formula, space group, system, functional, remark, A_dip(⁴⁷Ti) (A∥ = A_iso + 2A_dip) [MHz]
o-hafnium dioxide, Pca21, "Ti(Hf), charge -2, spin 1, about C1 symmetry, nucleus: Ti with 7 O at 2.15 to 2.40 Å, part of the defect and with the most spin", r²SCAN on HSE06 geometries, "transition-metal guests' couplings missed their lab check; the electron may be partly the host's own; the orbital term is left out, and may be large; in a test radical the isotropic part was over 25% off the all-electron value", -1.67
aluminium nitride, -, "Ti(Al)–Li(Al), charge -2, spin 1/2, about Cs symmetry, nucleus: Ti with 4 N at 1.86 to 2.16 Å, part of the defect and with the most spin", r²SCAN on HSE06 geometries, "transition-metal guests' couplings missed their lab check; the orbital term is left out, and may be large; in a test radical the isotropic part was over 25% off the all-electron value", 14.4
rutile titania, -, "Ta(Ti), charge 0, spin 1/2, about C2v symmetry, nucleus: Ti with 6 O at 2.00 to 2.03 Å, with the most spin", HSE06, "hardly checked against measurements for such a metal; the defect's images may have set the spin's place; the orbital term is left out, and may be large", 13.0
zircon-type hafnium orthosilicate, -, "Ti(Hf)–F(O), charge -1, spin 1, about Cs symmetry, nucleus: Ti with 7 O at 2.11 to 2.36 Å, part of the defect and with the most spin", PBEsol on HSE06 geometries, "transition-metal guests' couplings missed their lab check; the orbital term is left out, and may be large", -5.26